First-principles data

Q: What does r²SCAN+SOC give for Sc4CNSe2 in No. 10?
A: The mean density of states in a window of roughly ±0.4 eV centred on E_F is 0.280 states/eV per atom.